DFT results

Se diffusion within the Σ5 symmetric tilt grain boundary with (210) boundary plane and [001] tilt axis in fcc Ag by PBEsol (remark: the same calculation in r2SCAN missed its lab check; may depend on the cell's width) → migration barrier of the pair of substitutional Se and a vacancy on Ag sites (along [001]) 0.53 eV, migration barrier of the pair of substitutional Se and a vacancy on Ag sites (along [1-20]) 0.72 eV, migration barrier of the Se interstitial or interstitialcy (along [001]) 0.51 eV, migration barrier of the Se interstitial or interstitialcy (along [1-20]) 0.53 eV